Calculated properties

Crystal, Case, Functional, Remark, Initial-state O 1s binding-energy shift (relative to its element's mean in the defect-free film) [eV], Initial-state O 1s binding-energy shift (relative to the same atom without the defect) [eV]
InGaZnO₄ with an amorphous structure, "O atom (bonded to 2 In, 1 Ga and 1 Zn; 3.21 Å from the defect) at interstitial H (charge -1; as a hydroxyl; nearest metals Ga at 2.4 Å, Ga at 2.5 Å, Ga at 2.7 Å, In at 2.8 Å and Ga at 2.9 Å)", DFT (r2SCAN), "not checked against measurements; a learned potential made the glass; it may ionize in a larger cell; metals trap two of the electrons, and in HSE06 such forms are almost never as stable as charge +1; without the cell's charged background, about 0.2 eV higher per unit of positive charge; with the core hole its sign may differ", -0.14, 0.19
non-crystalline In–Ga–Zn oxide with [In]:[Ga]:[Zn] = 2:3:1, "O atom (bonded to 3 Ga; 3.44 Å from the defect) at interstitial H (charge -1; as a hydroxyl; nearest metals Zn at 2.5 Å, Ga at 2.5 Å, Ga at 2.6 Å, Ga at 2.8 Å and Ga at 3.2 Å)", DFT (r2SCAN), "not checked against measurements; a learned potential made the glass; metals trap two of the electrons, and in HSE06 such forms are almost never as stable as charge +1; without the cell's charged background, about 0.2 eV higher per unit of positive charge; with the core hole its sign may differ", 0.31, -0.01